When the aqueous cleavage of the Ga-O bond of Ga(OH)2(H2O)-OZn(OH)(H2O)2 (a cluster model of an oxide of In, Ga, Zn or Sn, such as IGZO or ITO) by HF (3 further explicit waters, etchant at 1 mol/L, a path on which the metal first binds the new group) is calculated with r2SCAN-D4/SMD//B3LYP-D4 (remark: this method missed its lab check; includes the metal's uptake of water; the metal may hold too few waters; forms with a further bridge, which can be much lower, were left out), the Gibbs energy of the reactant complex relative to the separated reactants (25 °C) is -43.8 kJ/mol, the Gibbs energy of the first transition state relative to the separated reactants (Ga-F forms, 25 °C) is -17.2 kJ/mol, the Gibbs energy of the intermediate relative to the separated reactants (with the bond whole and a new group other than water on the metal, 25 °C) is -38.8 kJ/mol and the Gibbs energy of the second transition state relative to the separated reactants (Ga-O breaks, 25 °C) is -6.6 kJ/mol.
When the gas-phase dissociation Co(tBu-dad)2⁺ → Co(tBu-dad)⁺ + tBu-dad (tBu-dad: 1,4-di-tert-butyl-1,4-diazabutadiene) is calculated with ωB97M-V//ωB97X-D3(BJ) (remark: not checked against measurements; spin-contaminated), the dissociation energy at 0 K is 3.21 eV.
We ran harmonic transition-state theory on optB88-vdW//rev-vdW-DF2 on the reaction AlH3(N(CH3)3)* → AlH3* + N(CH3)3* on Mo(110) precovered with 5.3 Br per nm² (1.12 nm² surface supercell) (remark: the same calculation in rev-vdW-DF2 missed its lab check on clean surfaces' barriers; the layer rearranges into a higher form than its reference, and a lower one may exist; only an estimate, as no saddle converged; may be too fast, as any rise to the separated fragments isn't counted) and found that its log10 of the reaction probability per collision from the gas (300 °C, if the layer doesn't block it) is 0.0.
We ran r2SCAN on r2SCAN+rVV10 geometries on a surface O atom (bonded to H and Si, and to Sr of the adsorbate; 0.1 Å above the adsorbate-free surface's top heavy atom; one of 2 alike) beside reacted Sr(C5Me5)2 (split into C10H15Sr (on O) and C10H16 (with H from the slab, with no bond to the surface)) on OH-terminated α-cristobalite SiO2(101) bearing 4.9 single Si–OH groups per square nanometer (surface coverage 0.61 nm⁻²) (remark: other products may be lower) and found that its Bader charge of O (ground state) is -1.49 e, its Bader charge of O (with the core hole, counting its charge) is -0.86 e and its range of the initial-state O 1s shifts over the like atoms (highest less lowest) is 0.06 eV.
When a free-standing (0001) film of 6 cation layers cut from wurtzite (P63mc) ZnO (2×2 cell, with 2 × (Cl⁻ added on the positive face and H⁺ added on the negative face) per 36 Å² cell) is calculated with LDA on r2SCAN+rVV10 geometries (remark: not checked against measurements; the bare film is only metastable), the energy change from the bare film (per pair of charges put on the faces, taking up HCl, negative if favorable) is -3.437 eV.
We ran RPBE//r2SCAN+rVV10 on the reaction Pd(hfac)2* → Pd vacancy + Pd(hfac)2(g) at a top Pd atom (originally bonded to 4 Cl) on (110) facet of α-PdCl2 (surface unit cell of 1.55 nm²) (remark: not checked against measurements; a state may be metastable) and found that its desorption energy of the etch product is -1.17 eV.
When a 2-atom Re cluster on Ag(111) (lowest form found, unreacted with the surface) is calculated with GGA-PBEsol (remark: the same calculation in r2SCAN+rVV10 missed its lab check), the binding energy per atom against isolated adatoms (positive if bound) is 1.85 eV, the energy to detach one atom as an isolated adatom is 3.69 eV, the energy per atom relative to the bulk metal is 4.47 eV and the binding energy per atom against free atoms (positive if bound) is 4.32 eV.
When a complex of O replacing N and Zr replacing Al in w-AlN (charge +1, spin 1/2, about Cs symmetry, nucleus: Zr with 4 N at 2.04 to 2.69 Å and 1 O at 2.20 Å, part of the defect and with the most spin) is calculated with DD-PBE0 on HSE06 geometries, the net spin on the atom (in its Voronoi cell) is 0.644 electrons.
When Ge replacing Bi in monoclinic BiSbTe3 in P2/m (ordered phase of the alloy) is calculated with r2SCAN+rVV10 with HSE06 band edges + a hydrogenic model with r2SCAN's band mass (remark: an unsure finite-size correction; spin-orbit coupling matters here, and is left out; this method missed its lab check), the transition level above valence band (0/-1) is 0.00 eV and the transition level below conduction band (0/-1) is 0.60 eV.
When O vacancy in the vicinity of the a-HfO2/a-La2O3 interface (d = 0.5 Å from interface 1 into a-La2O3, first shell 1 Hf / 3 La) is calculated with HSE06 (remark: one site in one model; a lower structure may be missing; this method missed its lab check), the effective correlation energy U (charge +1) is 0.34 eV.
We ran PBE0-D3(BJ)//ωB97X-D3(BJ) on gaseous NbF4(OtBu) (name: (tert-butoxo)tetrafluoroniobium) (remark: not checked against measurements) and found that its vertical ionization energy is 11.39 eV, its adiabatic ionization energy (the cation is in loosely held pieces) is 9.60 eV, its vertical electron affinity is 0.50 eV, its adiabatic electron affinity is 1.34 eV and its anion vertical detachment energy is 2.10 eV.
When a vacancy of O in ZrSiO4 in I41/amd (net spin 1 μB at charge +1 and 0 μB at charge 0) is calculated with r²SCAN (remark: one charge is never the lowest (negative U); such values missed their lab check), the emission width at 0 K (electron capture at charge +1) is 0.58 eV and the emission width at 0 K (hole capture at charge 0) is 0.60 eV.
We ran optB88-vdW//rev-vdW-DF2 on the reaction CCCHCC* → CCHCC* + C* on Al/Ru-terminated RuAl(110) (remark: not checked against measurements) and found that its reaction energy (each species adsorbed separately) is -0.21 eV.
We ran HSE06 on a vacant Al site close to the coherent, pseudomorphic Al0.5Ga0.5N/GaN(0001) interface (6.0 Å into the Al0.5Ga0.5N from interface 2, the N-face (000-1) of GaN against Al0.5Ga0.5N, site bonded to 4 N) (remark: one site in one model; the defect moves or rebonds away from this site; not converged with the cell's size; this method missed its lab check) and found that its effective correlation energy U (charge +3) is 1.04 eV.
When W at an interstitial site in cubic Mg3CdTe4 (magnesium cadmium telluride) in P-43m (ordered phase of the alloy) is calculated with DD-RSH-CAM, the distance from the W atom to its nearest neighbour, Te (charge +3) is 2.94 Å, the distance from the W atom to its nearest neighbour, Te (charge +2) is 2.92 Å, the distance from the W atom to its nearest neighbour, Te (charge +1) is 2.87 Å and the distance from the W atom to its nearest neighbour, Cd (charge 0) is 2.71 Å.
When gaseous SiMe2(NH2)2 (name: diaminodimethylsilane) is calculated with binary-encounter-Bethe (BEB) theory on G0W0 levels//ωB97X-D3(BJ) (remark: this method missed its lab check), the peak total electron-impact ionization cross section is 15.5 Å².
We ran HSE06 on r2SCAN geometries on an O atom (bonded to 3 Ga; 2.28 Å from the defect) at an O vacancy holding two H (charge 0; as two H on metals; the missing O was bonded to 3 Ga; nearest metals Ga at 1.9 Å, Ga at 2.3 Å, Ga at 2.7 Å, Ga at 3.0 Å and Ga at 3.3 Å) in amorphous In-Ga-O with In:Ga = 1:2 (remark: such values missed their lab check; a learned potential made the glass; includes a lasting rearrangement of the glass) and found that its quadrupole coupling C_Q of ¹⁷O is 5.73 MHz.
When the band of the Ge-H stretch of GeH bonded to three Ge (one mode per cell) at the reacting site before the step S-H* + MoO2Cl2 → S-MoO2Cl* + HCl on Ge(100)-(2×1), with one SH and one H on each dimer, and every SH on the same side of the row (1.3 nm² cell) is calculated with GGA-PBEsol, the harmonic wavenumber is 1996 cm-1.
We ran RPBE//r2SCAN+rVV10 on the reaction H2S(g) → S(surface) + H2(g) on S-covered Rh(100) at a coverage of 0.9 S atoms/nm², starting from the clean surface (surface unit cell of 1.15 nm²) (remark: r2SCAN+rVV10 missed its lab check) and found that its mean reaction energy (from zero up to this coverage) is -2.33 eV.
When a free-standing 1.28 nm diameter [110] nanowire of tetragonal Al-Hf compound Al3Hf in I4/mmm (D022, Al31Hf11 per repeat unit (42 atoms), T = 300 K, conduction along the nanowire axis) is calculated with PBEsol + non-self-consistent spin-orbit coupling on rescaled r2SCAN geometries (remark: not checked against measurements), the ballistic conductance is 5.58 G₀, the ballistic conductance per cross-sectional area is 0.337 ×10¹⁵ S/m², the ratio to the bulk's ballistic conductance per area is 0.738 and the ratio to the bulk's conductivity (at the same constant relaxation time) is 0.289.
When initially bare GaN(10-10), after replacing 2 N by 3 O at 6.1 places per nm² (surface unit cell of 0.99 nm²) is calculated with rev-vdW-DF2//r2SCAN+rVV10, the shift of the vacuum level from the unmodified surface (against the potential deep in the slab) is 1.89 eV.
When CH3CCHCCH3* → CH3CCHCCH2* + H* on the Al-terminated NiAl(100) surface is calculated with harmonic transition-state theory on optB88-vdW//rev-vdW-DF2 (remark: the same calculation in rev-vdW-DF2 missed its lab check on barriers), the log10 of the forward rate constant in s⁻¹ (200 °C) is 1.4, the log10 of the forward rate constant in s⁻¹ (300 °C) is 3.4, the log10 of the forward rate constant in s⁻¹ (400 °C) is 4.8 and the log10 of the backward rate constant in s⁻¹ (300 °C, per site at unit coverages) is 3.5.
We ran B3LYP-D4/C-PCM on the Si(GeH3)(OH)2-GeH3 cluster model of SiGe at the first transition state of silicon–germanium bond scission by OH⁻ in water (2 further explicit waters, etchant at 1 mol/L, associative path; at this point: Si-O forms) and found that its Si-Ge distance (bond to the leaving group) is 2.384 Å, its magnitude of the imaginary frequency is 68 cm-1, its Si-O distance (forming bond) is 2.564 Å and its angle between the forming bond and the bond to the leaving group is 76 degrees.
When MoF5* + SiH3* → MoF4* + SiH3F* over the Mo/Si-terminated (110) surface of the tetragonal polymorph of MoSi2 is calculated with r2SCAN+rVV10//rev-vdW-DF2 (remark: this method puts whole depositions too far uphill), the reaction energy (each species adsorbed separately) is -1.11 eV.
When the initially bare (100) surface of NbN after replacing 5.2 N per nm² with 3 F each (surface unit cell of 0.78 nm²) is calculated with r2SCAN+rVV10 (remark: a rebuilt layer, which a real surface needn't reach; from a provisional projection; the slab may be too thin), the mean ICOHP of the intact back bonds to N before the modification (lifted surface Nb bonded to 5 F of the added atoms) is -3.66 eV and the mean ICOHP of the intact back bonds to N after the modification (lifted surface Nb bonded to 5 F of the added atoms) is -5.76 eV.
When the dissociation of MoCl5(NH2) into MoCl4(NH2) and Cl in the gas phase is calculated with CCSD(T)//ωB97X-D3(BJ) (remark: not checked against measurements; some of this molecule's thresholds have a large triples correction), the bond dissociation energy at 0 K is 1.22 eV.
When wurtzite ZnO alloyed with Mn at 16.7% of the cation sites (stress-free, single Zn40Mn8O48 special quasirandom structure, lowest-barrier path found without constraints for polarization reversal in 48 formula units) is calculated with r²SCAN (remark: not checked against measurements; a structure has almost no gap, so the k-mesh may be too coarse; an electronic state is unsure), the switching barrier is 58.4 meV per formula unit.
We ran optB88-vdW on rev-vdW-DF2 geometries on an ordered monolayer of the phosphonic acid C11H23O3P (R-PO(OH)2 → RPO3H* + ½ H2, R = undec-10-enyl) on clean iridium (111) surface (remark: not checked against measurements; a thicker slab probably binds a little more strongly; a small difference, which magnifies errors) and found that its reaction energy per added molecule (on going from 3.93 to 4.49 per nm², negative if favourable) is -2.3 eV and its reaction energy per added molecule (on going from 4.49 to 5.24 per nm², negative if favourable) is -2.2 eV.
We ran rev-vdW-DF2 on solid Zn4(C5H9O)4(Et)4 (C5H9O has SMILES [O-]CC1CCC1) (molecular solid, I41/a, 2 f.u. per primitive cell) (remark: this method missed its lab check on differences between like compounds; melting and decomposition are ignored; this method overstates metal-organics' vapor pressures, on average over tenfold; this functional's sublimation energies depend on the pseudopotentials) and found that its log10 of the vapor pressure in Pa (25 °C) is -9.0, its log10 of the vapor pressure in Pa (175 °C) is -0.1, its log10 of the vapor pressure in Pa (225 °C) is 1.9, its log10 of the vapor pressure in Pa (275 °C) is 3.6 and its sublimation temperature at a vapor pressure of 1 Torr is 505 K.
We ran rev-vdW-DF2//r2SCAN+rVV10 on a restructured, hydroxylated tetragonal-phase SrTiO3(001) slab, SrO-terminated, with OH bridging pairs of Sr and lattice OH, 0.8 OH per square nanometre swapped for F (surface unit cell of 1.21 nm²) and found that its shift of the vacuum level from the unmodified surface (against the potential deep in the slab) is 0.27 eV.
We ran GGA-PBEsol on the band of the O-H stretch of OH bonded to three La (the lower in wavenumber of 2 such; one mode per cell) at the reacting site before the step O-H* + O-HfCl3* → (O)2HfCl2* + HCl (earlier: HfCl4 binds at O-H and loses Cl as HCl) on hydroxylated hexagonal La2O3(0001), with 10.0 OH per nm² (1.2 nm² cell) (remark: not checked against measurements; one of several forms of this termination; rough, from few k-points) and found that its infrared intensity (per cell, summed over both in-plane directions) is 46 km/mol.
When a Zn atom (bonded to 4 O; 3.85 Å from the defect) at an O vacancy (charge +2; the missing O was bonded to 4 In; nearest metals In at 2.6 Å, In at 2.7 Å, In at 2.7 Å, In at 2.8 Å and Zn at 3.4 Å) in amorphous In-Zn-O with In:Zn = 1:1 is calculated with r²SCAN (remark: not checked against measurements; a learned potential made the glass; includes a lasting rearrangement of the glass; without the cell's charged background, about 0.2 eV higher per unit of positive charge; with the core hole its sign may differ), the initial-state Zn 1s binding-energy shift (relative to its element's mean in the defect-free film) is 0.18 eV and the initial-state Zn 1s binding-energy shift (relative to the same atom without the defect) is -0.02 eV.